clean (0001) facet of Ru, reaction [C2H5S]* + Ru(tmm)(CO)3 → [C2H5S]Ru(tmm)(CO)2* + CO (Ru(tmm)(CO)3 = tricarbonyl(trimethylenemethane)ruthenium) at a full inhibitor layer of diethyl disulfide (bound by Et2S2 → 2 C2H5S*; 2.5 per nm²), A = 1.57 nm² per cell | r2SCAN+rVV10 (remark: not checked against measurements; from a constrained structure, not a true saddle) | E_TS relative to the separated reactants: 2.82 eV | surface reaction barrier starting from the adsorbed state: 3.24 eV
a-Si3N4 surface at coverages of 4.3 nm⁻² for F and 4.3 nm⁻² for NH, reaction Ru(dmbd)(CO)3 → RuC9H10O3* (in which the surface's Si-N bond parts; Ru(dmbd)(CO)3 = tricarbonyl(2,3-dimethylbutadiene)ruthenium), A = 1.16 nm² per cell | r2SCAN+rVV10 (remark: this method missed its lab check on barriers; its edge-sharing tetrahedra may be unusually reactive; one patch of a glass that a learned potential made; the slab has a lower form) | surface reaction barrier starting from the adsorbed state: 2.05 eV | E_TS relative to the separated reactants: 1.25 eV
a-SiO2 (4.1 OH/nm²), reaction O-H* + SiH2I2 → O-SiHI2* + H2 at a full inhibitor layer of (dimethylamino)trimethylsilane (bound by SiMe3(NMe2) + H* → SiC3H9* + C2H7N; 2.8 per nm²), A = 1.45 nm² per cell | r2SCAN+rVV10 (remark: not checked against measurements; one patch of a glass that a learned potential made; the slab has a lower form) | E_TS relative to the separated reactants: 1.81 eV | surface reaction barrier starting from the adsorbed state: 2.23 eV | change in transition-state energy due to the inhibitor (inhibited − uninhibited, most favorable site on each): 1.19 eV | reaction energy to the adsorbed products, relative to the separated reactants: -0.43 eV | reaction energy from the separated reactants to the separated products: -0.43 eV
clean (110) facet of W, reaction C6H18NSi2* → CH2* + C5H16NSi2* at a full inhibitor layer of hexamethyldisilazane (bound by SiMe3(NHSiMe3) → Si2C6H18N* + ½ H2; 2.0 per nm²), A = 1.48 nm² per cell | transition-state theory on r2SCAN+rVV10 (remark: this method missed its lab check on layers' densities and losses; some of the layer's molecules broke further as it was packed; with estimated vibrations) | k_B T² d ln k_fwd/dT at 250 °C: 0.12 eV | forward Arrhenius parameter lg(A/s⁻¹) at 250 °C: 12.7 | log10 of the forward reaction rate constant in s⁻¹, T = 250 °C: 11.6 | log10 of the gross forward rate per site in s⁻¹ at 250 °C, not corrected for the reverse reaction: 11.6
pristine amorphous Al2O3, reaction Ru(dmbd)(CO)3 → Ru(dmbd)(CO)2* + CO (Ru(dmbd)(CO)3 = tricarbonyl(2,3-dimethylbutadiene)ruthenium), 1.11 nm² surface unit cell, gas-phase pressure of 10 Pa | transition-state theory on r2SCAN+rVV10 (remark: this method missed its lab check on sticking probabilities; one patch of a glass that a learned potential made) | lg(r_net / s⁻¹) per site, competing pathways excluded, T = 150 °C: -2.0 | lg(r_net / s⁻¹) per site, competing pathways excluded, T = 250 °C: -2.0 | lg(r_net / s⁻¹) per site, competing pathways excluded, T = 350 °C: -2.0 | lg(r_net / s⁻¹) per site, competing pathways excluded, T = 450 °C: -1.9
2×1 reconstruction of the Si0.5Ge0.5 (100) surface terminated with one chlorine per dimerized atom, SiCl4 adsorbed, A = 1.22 nm² per cell | transition-state theory on optB88-vdW//r2SCAN+rVV10 (remark: not checked against measurements; one random arrangement of the alloy) | log10 k_des (k_des in s⁻¹) for desorption of the intact molecule at 150 °C: 12.3 | log10 k_des (k_des in s⁻¹) for desorption of the intact molecule at 250 °C: 13.0
a-HfO2 (6.7 OH/nm²), reaction Hf(NMe2)4 → HfC8H24N4(H)* (in which the surface's O-H bond parts, with what it took from the surface in brackets; Hf(NMe2)4 = tetrakis(dimethylamido)hafnium) at a full inhibitor layer of butyltrihydroxysilane (bound by Si(nBu)(OH)3 + OH* → SiC4H11O3* + H2O; 4.2 per nm²), less one molecule per cell,, A = 1.19 nm² per cell | optB88-vdW//r2SCAN+rVV10 (remark: not checked against measurements; one patch of a glass that a learned potential made; the reference layer relaxed to a lower form) | reaction energy to the adsorbed products, relative to the separated reactants: -1.87 eV
amorphous MoO3 with 4.1 OH per nm² (a model of molybdenum's native oxide), carrying the product of Ru(chd)(CO)3 → Ru(chd)(CO)2* + CO, H2 adsorbed, A = 1.46 nm² per cell | r2SCAN+rVV10 (remark: not checked against measurements; one patch of a glass that a learned potential made; the precursor's own reaction is doubtful) | molecular adsorption energy (negative if bound): -0.07 eV
hydroxylated hexagonal La2O3(0001) (10.0 OH/nm²), Mo(CO)6 adsorbed, A = 1.20 nm² per cell | r2SCAN+rVV10 (remark: a lower, reacted state exists; the slab has a lower form; the surface has many forms, and lower ones may exist) | closest approach of the molecule's O to any surface H atom: 2.27 Å | Bader net charge of the adsorbate: -0.05 e
Si(100)-(2×1), with one H on each dimer atom, carrying the product of Ru(dmbd)(CO)3 → Ru(dmbd)(CO)2* + CO, reaction Ru(dmbd)(CO)2* + H2 → Ru(dmbd)(CO)(H2)* + CO, 1.18 nm² surface unit cell, gas-phase pressure of 10 Pa | transition-state theory on rev-vdW-DF2//r2SCAN+rVV10 (remark: not checked against measurements; other bonds change too) | decadic logarithm of the rate coefficient in s⁻¹ for reaction out of the adsorbed state at 250 °C: -6.7
clean TiN(100), reaction CCTBA → Co2(CO)6* + C6H10* (CCTBA = dicobalt hexacarbonyl tert-butylacetylene) at a full inhibitor layer of aniline (bound by aniline → C6H6N* + ½ H2; 4.5 per nm²), less one molecule per cell,, 1.78 nm² surface unit cell, gas-phase pressure of 10 Pa | transition-state theory on optB88-vdW//r2SCAN+rVV10 (remark: not checked against measurements; from a constrained structure, not a true saddle; its electronic state is in doubt; the inhibitors move aside, over an unknown barrier; with estimated vibrations) | decadic logarithm of the rate coefficient in s⁻¹ for reaction out of the adsorbed state at 250 °C: -38.7
amorphous WO3 with 4.1 OH per nm² (a model of tungsten's native oxide), reaction O-H* + MoO2Cl2 → O-MoO2Cl* + HCl at a full inhibitor layer of trimethoxy(propyl)silane (bound by Si(nPr)(OMe)3 + H* → SiC5H13O2* + CH4O; 2.0 per nm²), 1.46 nm² cell, gas at 10 Pa | transition-state theory on r2SCAN+rVV10 (remark: not checked against measurements; from a constrained structure, not a true saddle; one patch of a glass that a learned potential made; with estimated vibrations) | Arrhenius activation energy referenced to the adsorbed state at 400 °C: 1.16 eV | log10 of the frequency factor for reaction of the adsorbed molecule in s⁻¹ at 400 °C: 13.2 | decadic logarithm of the rate coefficient in s⁻¹ for reaction out of the adsorbed state at 400 °C: 4.6 | log10 of the reactive sticking coefficient at 400 °C: -8.2
bare Mo(110), reaction MoO2Cl2 → MoO2Cl* + Cl* at a full inhibitor layer of (dimethylamino)dimethyl(3,3,3-trifluoropropyl)silane (bound by SiMe2(C2H4CF3)(NMe2) → SiC7H15NF3* + ½ H2; 2.0 per nm²), less one molecule per cell,, 1.54 nm² cell, gas at 10 Pa | transition-state theory on optB88-vdW//r2SCAN+rVV10 (remark: not checked against measurements; with estimated vibrations) | log10 of the gross forward rate per site in s⁻¹ at 400 °C, not corrected for the reverse reaction: 4.2
clean (0001) facet of Co, tetrakis(dimethylamido)hafnium adsorbed on a full inhibitor layer of butylphosphonic acid (bound by BuPO3H2 → PC4H10O3* + ½ H2; 5.4 per nm²), 1.47 nm² surface unit cell, gas-phase pressure of 10 Pa | transition-state theory on r2SCAN+rVV10 (remark: not checked against measurements; with estimated vibrations) | log10(equilibrium coverage) of the molecularly adsorbed species at 250 °C, as a fraction of sites and with reactions neglected: -10.5
bare Cu(111), full inhibitor layer of CF3C2H4SH (bound by CF3C2H4SH → C3H4SF3* + ½ H2), 1.48 nm² cell, 6.1 molecules per nm² | RPBE//r2SCAN+rVV10 (remark: r2SCAN+rVV10 missed its lab check on layers' densities and losses) | mean reaction energy per molecule: 0.31 eV
bare WC(0001), W-terminated, reaction Hf(NEtMe)4 → Hf(NEtMe)3* + NEtMe* (Hf(NEtMe)4 = tetrakis(ethylmethylamido)hafnium), 0.88 nm² surface unit cell, gas-phase pressure of 10 Pa | transition-state theory on rev-vdW-DF2//r2SCAN+rVV10 (remark: this method missed its lab check on sticking probabilities; a lower, reacted state exists; crowded by its periodic images; with estimated vibrations) | decadic logarithm of the rate coefficient in s⁻¹ for reaction out of the adsorbed state at 250 °C: 4.6
distorted cubic TaN(100), bare, reaction Ru(EtCp)(NC4H4) → Ru(NC4H4)* + EtCp* (Ru(EtCp)(NC4H4) = (ethylcyclopentadienyl)(pyrrolyl)ruthenium), 1.54 nm² surface unit cell, gas-phase pressure of 10 Pa | transition-state theory on rev-vdW-DF2//r2SCAN+rVV10 (remark: this method missed its lab check on sticking probabilities; a higher saddle may lie on the way; a structure isn't fully relaxed; crowded by its periodic images; its electronic state is in doubt; the adsorbed molecule has a nearly broken bond; the ideal slab's distortion is peculiar to this cell; the product can fall back, so it assumes a further step that takes 1 s; with estimated vibrations) | lg(r_net / s⁻¹) per site, competing pathways excluded, T = 150 °C: -8.6 | lg(r_net / s⁻¹) per site, competing pathways excluded, T = 250 °C: -7.0 | lg(r_net / s⁻¹) per site, competing pathways excluded, T = 350 °C: -5.9 | lg(r_net / s⁻¹) per site, competing pathways excluded, T = 450 °C: -5.1
SiC (4H polytype, (0001) surface, one H bound to each top Si), reaction Si-H* + MoCl5 → Si-Cl* + MoHCl4, A = 0.98 nm² per cell | r2SCAN+rVV10 (remark: this method missed its lab check on barriers; on the hexagonally stacked one of this polytype's two terraces) | surface reaction barrier starting from the adsorbed state: 1.48 eV | E_TS relative to the separated reactants: 1.12 eV
clean NiAl(110), reaction MoOCl4 → MoOCl3* + Cl*, A = 0.92 nm² per cell | rev-vdW-DF2//r2SCAN+rVV10 (remark: not checked against measurements) | reaction energy to the adsorbed products, relative to the separated reactants: -3.03 eV
θ-TaN(0001), with a full layer of NH in the places of the next N versus amorphous HfO2 with 6.7 OH per nm², initial uptake of MoO2Cl2 with no inhibitor, precursor at 10 Pa | transition-state theory on rev-vdW-DF2//r2SCAN+rVV10 (no better than guessing on published processes) (remark: this method missed its lab check on sticking probabilities; first steps on ideal surfaces, not a film's selectivity; one patch of a glass that a learned potential made; this approach missed its lab check on selectivity) | log10 of the adsorption rate ratio NH-covered TaN/HfO2 at 250 °C: -7.8 | log10 of the adsorption rate ratio NH-covered TaN/HfO2 at 400 °C: -7.0 | log10 of the adsorption rate ratio NH-covered TaN/HfO2 at 550 °C: -6.1